[rev-vdW-DF2] reaction Ru(tmm)(CO)2* → Ru(CO)2* + tmm* on Al/Ru-terminated RuAl(110), tmm: trimethylenemethane: TS Ru···C distance (bond cleavage) = 2.38 Å, modulus of the imaginary harmonic frequency of the transition structure on a rigid slab = 89 cm⁻¹, net Bader charge of the adsorbate at the transition state = -1.89 e, zero-point vibrational energy correction to the forward reaction barrier = -0.01 eV
[RPBE//rev-vdW-DF2] AlH(CH₃)I* dissociating to Al(CH₃)I* + H* on Al/Cu-terminated η2-CuAl(001) (b < c < a) (remark: no saddle was found on the path): maximum energy along the proposed reaction path, relative to the adsorbed reactant = 0.54 eV, E_max(proposed path) − E(gas-phase reactant) = -0.90 eV
[r2SCAN ΔSCF] wurtzite AlN (P63mc), Ga on Al's site next to Hf on Al's site, charge -1, atom: N with 3 Al at 1.79 to 1.95 Å and 1 Hf at 2.02 Å, 2.0 Å from the defect (remark: such values missed their lab check): N 1s core-level shift (CLS) referenced to the ideal bulk crystal = -2.09 eV, initial-state contribution to the N 1s core-level shift relative to the perfect crystal = -1.85 eV, final-state relaxation contribution to the N 1s BE shift from the perfect-lattice value = -0.24 eV
[PBEsol on r2SCAN geometries] NbC (Fm-3m), vacancy-mediated In diffusion, on Nb's site, paired with a vacancy of Nb (remark: the same calculation in r2SCAN missed its lab check; the ideal crystal is unstable in this method; an upper bound): activation energy for diffusion with a frozen-in vacancy concentration = 3.82 eV
[r2SCAN meta-GGA] a-In–Ga–Zn–O with cation ratio In:Ga:Zn = 1:4:1, Ga atom (with a share of the trapped electrons; neighbours O at 1.85, 1.89 and 1.91 Å; nearest metal Ga at 2.60 Å; 1.71 Å from the defect) at an O vacancy (charge 0; the missing O was bonded to 3 Ga; nearest metals Ga at 1.4 Å, Ga at 1.7 Å, Ga at 2.4 Å, Ga at 3.5 Å and In at 3.6 Å) (remark: a learned potential made the glass): defect-induced increase in the s-electron population of the atom's sphere = 0.08
[PBEsol ΔSCF on r2SCAN+rVV10 geometries] surface-hydroxylated m-HfO₂(-111) (2.3 OH_t and 2.3 OH_br per nm²), C atom (bonded to H, 2 C and Hf; one of 10 alike) of intact adsorbed HfCp2Cl2, coverage 0.76 per nm² (remark: not checked against measurements): core-level C 1s binding-energy shift (relative to C bonded to H, 2 C and Hf in gaseous HfCp2Cl2) = -0.96 eV
[PBEsol on HSE06 geometries] c-BN, O–S defect pair (ON–SN), charge +1, spin 1/2, about Cs symmetry, nucleus: N with 4 B at 1.53 to 1.58 Å, 4.0 Å from the atom with the most spin (remark: this charge is never the stable one): isotropic part of the nitrogen-14 hyperfine tensor = 13.3 MHz, dipolar hyperfine coupling T of ¹⁴N (A∥ = A_iso + 2T) = 0.47 MHz, net spin within the atom's Voronoi cell = 0.012 electrons
[HSE06 on r2SCAN geometries] a-In–Ga–Zn–O with cation ratio In:Ga:Zn = 10:1:1, O atom (bonded to 3 In; 3.03 Å from the defect) at an O vacancy with one H 3.6 Å away (charge -1; as H on metal; the missing O was bonded to 3 In and 1 Zn; the metals nearest to the vacant site are In at 1.7 Å, In at 2.0 Å, In at 2.3 Å, In at 3.5 Å and In at 3.9 Å) (remark: such values missed their lab check; a learned potential made the glass; it may ionize in a larger cell; metals trap two of the electrons, and in HSE06 such forms are almost never as stable as charge +1): ¹⁷O quadrupolar coupling constant C_Q = 2.97 MHz
[HISS] oxygen interstitial near the heterointerface of an amorphous ZrO₂ film on amorphous Al₂O₃, 2.7 Å into the amorphous Al2O3 from interface 1, bonded to 1 Al + 1 O at charge +2, bonded to 2 Al + 1 Zr at charge -2 (remark: one site in one model; the same calculation in HSE06 missed its lab check): +2/0 trap level above the valence band edge of amorphous ZrO₂ = 1.82 eV
[r2SCAN meta-GGA] amorphous In-Ga-Zn oxide (In:Ga:Zn = 2:3:1), O atom (bonded to 2 In, 1 Ga and 1 Zn; 3.45 Å from the defect) at an O vacancy (charge 0; the missing O was bonded to 2 In, 1 Ga and 1 Zn; nearest metals Zn at 1.4 Å, In at 1.8 Å, In at 2.3 Å, Ga at 2.7 Å and Ga at 3.8 Å) (remark: such values missed their lab check; a learned potential made the glass): ¹⁷O quadrupolar coupling constant C_Q = 3.19 MHz, electric field gradient asymmetry parameter = 0.39
[optB86b-vdW] bilayer of WSSe (Se-W-S from the bottom) on WSSe (S-W-Se from the bottom) in AbA AbA stacking, under a vertical pressure of 1 GPa, sites lettered from the bottom, anions in capitals (remark: not checked against measurements; sensitive to the choice of valence shells): generalised stacking-fault enthalpy measured from the AbA BcB registry = 94.82 meV per unit cell, interlayer distance between facing atomic planes = 3.668 Å
[TASK on r2SCAN geometries] Te-site-doped ZnTe (F-43m) with 2.8×10²⁰ Br atoms per cm³ (1.56% of that sublattice), periodic array of neutral dopants, at the undoped r2SCAN+rVV10 lattice, no spin-orbit coupling (remark: not checked against measurements): εF − εc for rigid undoped-host bands at matched electron concentration = 0.389 eV, rigid-band density of states at the Fermi level of the undoped host at the same electron concentration = 2.8e+21 per eV per cm³
[rev-vdW-DF2//r2SCAN+rVV10] SiH₂Cl₂ on the α-Al₂O₃(1-102) facet, hydroxylated with 4.1 terminal and 4.1 bridging OH per nm², coverage 0.82 per nm², intact (remark: not checked against measurements; at best metastable, as a reacted form is lower in r2SCAN+rVV10): E_slab+ads − E_slab − E_ads,free = -1.33 eV
[rev-vdW-DF2] adsorbed CH₂OH on the rhodium (211) surface already bearing 1.7 methylcyclopentadienyl groups per square nanometer, 1.78 nm² cell (remark: the layer has a lower arrangement that the search missed): d_min(C–Rh), adsorbate C to surface Rh = 2.04 Å, d_min(O–Rh), adsorbate O to surface Rh = 2.29 Å, C–H bond length in the adsorbate = 1.10 Å, C–O bond length in the adsorbate = 1.44 Å, O–H bond length in the adsorbate = 1.00 Å
[LAK on r2SCAN+rVV10 geometries] 2H-WSe₂ (space group P63/mmc) doped with 2.0×10²¹ cm⁻³ rhenium occupying 12.5% of the tungsten sites, bulk layered crystal, periodic array of neutral dopants, at the undoped r2SCAN+rVV10 lattice, site symmetry mm2, no spin-orbit coupling (remark: not checked against measurements; another form is close in energy, and other methods may prefer it; its carriers are neither clearly free nor bound): centroid of the minority-spin Re d resonance in the conduction band, measured from the valence band maximum = 1.87 eV, bottom of the minority-spin Re d level in the conduction band above the valence band edge = 0.95 eV, upper band edge of the Re d level (minority spin) in the CB above the VB edge = 2.77 eV, occupied fraction of the Re d-derived minority-spin level inside the conduction band = 2.0 %, Re site projection of the spin-minority Re d-derived conduction-band state = 35 %
[a mean-field microkinetic model on optB88-vdW//rev-vdW-DF2 (worse than guessing on published processes)] thermal ALD of RhAl on Al/Rh-terminated RhAl(110) from RhH(PF3)4, then Al(N(CH3)2)3, then H2, doses: 10 Pa for 2 s then 100 Pa for 10 s then 100 Pa for 10 s, with 5 s purges (remark: this model missed its lab check; growth from the precursor alone may be false; saturation is unsure, as dense layers rebuild the surface; no growth of RhAl, with solid AlN favoured; that may be false, as this functional puts deposition too far uphill): net Al gain per ALD cycle at a substrate temperature of 100 °C = 0.0055 atoms/nm², net Rh gain per ALD cycle at a substrate temperature of 100 °C = 0.0055 atoms/nm²
[LAK on r2SCAN geometries] amorphous In-Ga oxide (In:Ga = 1:1), O atom (bonded to 2 In and 1 Ga; 3.35 Å from the defect) at an O vacancy (charge 0; the missing O was bonded to 1 In and 2 Ga; nearest metals In at 1.5 Å, Ga at 1.8 Å, Ga at 2.5 Å, Ga at 3.0 Å and Ga at 3.6 Å) (remark: such values missed their lab check; a learned potential made the glass): ¹⁷O quadrupolar coupling constant C_Q = 3.96 MHz
[HISS] carbon on the oxygen site with added hydrogen near the interface of a-Al₂O₃ on a-InGa₃Zn₂O₈, 5.9 Å into the amorphous InGa3Zn2O8 from interface 1 (remark: one site in one model; shallow levels aren't counted; the passivant doesn't stay bonded at the defect; includes a wider rearrangement of the stack; its depth differs with its charge): stable charge state at the VBM of amorphous InGa₃Zn₂O₈ = 7 e, q(EF = E_CBM), a-InGa₃Zn₂O₈ = 1 e
[PBE0-D3(BJ)/SMD//B3LYP-D4] aqueous cleavage of the Si-Si bond of SiH₂(NH₂)-SiH₃ (a cluster model of silicon-rich nitride) by HF, 3 further explicit waters, etchant at 1 mol/L, associative path (remark: this method missed its lab check): free energy of the pre-reaction complex with respect to the isolated reactants at 25 °C = 6.9 kJ mol⁻¹, Gibbs free energy change at 25 °C from the separated reactants to transition state 1 (Si-F bond-forming step) = 20.1 kJ mol⁻¹, free energy of intermediate 1 (adduct) at 25 °C with respect to the separated reactants = -35.7 kJ mol⁻¹, relative Gibbs energy of the adduct INT2 (25 °C, separated reactants as zero) = 13.1 kJ mol⁻¹, free energy of the third TS referenced to infinitely separated reactants (Si–Si breaks) at 25 °C = 49.5 kJ mol⁻¹, relative Gibbs energy of IM3 at 25 °C (bond broken, new group bound to the center, separated reactants = 0) = 35.1 kJ mol⁻¹
[optB88-vdW//rev-vdW-DF2] cleavage of Al(CH₃)Cl₂* into Al(CH₃)Cl* and Cl* on the Al/Cu-terminated (101) surface of θ-phase CuAl₂ (remark: the same calculation in rev-vdW-DF2 missed its lab check; the top lies below the separated reactants or products): forward barrier Ea,fwd, referenced to the adsorbed reactant = 0.06 eV, ETS − E(gas-phase reactant) = -1.38 eV
[r2SCAN meta-GGA] Ge vacancy close to the interface of a Si₀.₅Ge₀.₅ epilayer pseudomorphically strained to Si(001), 3.5 Å into the Si0.5Ge0.5 from interface 1 (remark: one site in one model; a nearby site is lower; a lower state of another sort isn't counted; the same calculation in HSE06 missed its lab check): energy of the 0/-1 transition level relative to the valence-band edge of Si₀.₅Ge₀.₅ = 0.10 eV
[HSE06 hybrid DFT] an O vacancy near the interface of amorphous La2O3 on amorphous HfO2, 0.5 Å into the amorphous HfO2 from interface 1, at a site bonded to 2 Hf + 2 La (remark: one site in one model; a lower structure may be missing; this method missed its lab check; includes rebonding): E − EV of amorphous La₂O₃ for the vertical +2 → +1 transition = 4.78 eV, structural relaxation energy after vertical charging, q = +2 to q = +1 = 1.22 eV, E − EV of amorphous La₂O₃ for the vertical +1 → +2 transition = 2.12 eV, structural relaxation energy after vertical charging, q = +1 to q = +2 = 1.45 eV, ΔQ (+2/+1) = 8.5 amu^½ Å
[r2SCAN+rVV10//rev-vdW-DF2] SiBrCl₂* dissociation to SiBrCl* and Cl* on Mo/Si-terminated t-MoSi₂(110) (remark: not checked against measurements): reaction energy for separately adsorbed reactants and products = -0.27 eV
[DFT (PBEsol)] Cu (Fm-3m), randomly placed Ti atoms on Cu sites, 2.9 per 100 lattice sites: electronic density of states at the Fermi energy, N(EF) = 0.37 states/(eV atom)